First-principles data

Ta<sub>2</sub>Sr<sub>4</sub>O<sub>9</sub> [P-3c1, trigonal] was studied in HSE06, where its theoretical lowest direct bandgap equals 5.79 eV, its theoretical fundamental gap including spin–orbit effects equals 5.79 eV, its ρ equals 6.21 g cm⁻³ and its energy relative to competing phases equals 34 meV atom⁻¹. Experimentally, Ta2Sr4O9 (cubic) has a band gap of 4.81 eV (powder).

AlZnSbTe [Pmn2<sub>1</sub>, orthorhombic] was studied in HSE06, where its theoretical lowest direct bandgap equals 2.13 eV and its theoretical fundamental gap including spin–orbit effects equals 1.92 eV.

Within r2SCAN+U+rVV10, Al<sub>2</sub>MnO<sub>4</sub> spinel [Fd-3m, cubic] is found to have a theoretical lowest direct bandgap of 3.66 eV.

Within HSE06+D3, Zn<sub>4</sub>TeS<sub>3</sub> [P-43m, cubic] is found to have a theoretical lowest direct bandgap of 2.32 eV, a theoretical fundamental gap including spin–orbit effects of 2.17 eV, a ρ of 4.76 g cm⁻³ and an energy relative to competing phases of 51 meV atom⁻¹.

Within HSE06, CoSbS [P2<sub>1</sub>3, cubic] is found to have a theoretical lowest direct bandgap of 1.58 eV and a theoretical fundamental gap including spin–orbit effects of 1.33 eV. Experimentally, CoSbS (Pbca) has a band gap of 0.69 eV (undoped, from high-temperature resistivity, Arrhenius fit of resistivity). Experimentally, CoSbS (pararammelsbergite type, Pbca) has a band gap of 0.5 eV (thermal gap, from data above 600 K, resistivity vs temperature).

Within HSE06, GaInAsP [R3m, rhombohedral] is found to have a theoretical lowest direct bandgap of 0.66 eV and a theoretical fundamental gap including spin–orbit effects of 0.54 eV.

Sr3CaO4 [Cmmm] was studied in HSE06, where its theoretical lowest direct bandgap equals 4.84 eV.

Within HSE06, AgBaSF [P4/nmm, tetragonal] is found to have a theoretical lowest direct bandgap of 2.59 eV and a theoretical fundamental gap including spin–orbit effects of 2.57 eV.

Within HSE06, NdTl<sub>3</sub>S<sub>3</sub> [P2<sub>1</sub>/m, monoclinic] (remark: 4f levels left out) is found to have a theoretical lowest direct bandgap of 2.12 eV and a theoretical fundamental gap including spin–orbit effects of 1.62 eV.

monoclinic AlNbO4 [C2/m] was studied in HSE06, where its theoretical lowest direct bandgap equals 5.35 eV and its theoretical fundamental gap including spin–orbit effects equals 5.11 eV.

Within HSEsol, Bi<sub>8</sub>Ag<sub>7</sub>LiK<sub>8</sub>Cl<sub>40</sub> [C2, monoclinic] is found to have a theoretical lowest direct bandgap of 3.61 eV, a theoretical fundamental gap including spin–orbit effects of 2.80 eV, a ρ of 3.53 g cm⁻³ and an energy relative to competing phases of 17 meV atom⁻¹.

rocksaline MoMgN<sub>2</sub> was studied in HSE06, where its theoretical lowest direct bandgap equals 2.38 eV.